NaRb3H4 [Pmmm], +1% uniaxial strain along [010]
functional: PBE
lattice parameter along the a axis: 4.008 Å
b: 5.896 Å
unit-cell parameter c: 8.218 Å
theoretical density: 2.423 g/cc
average nearest-neighbor distance ⟨dNN⟩: 2.787 Å
shortest center-to-vertex distance in the Rb coordination polyhedron: 2.802 Å

AuAg [R-3m]
functional: PBE
V/N: 18.0 A^3/atom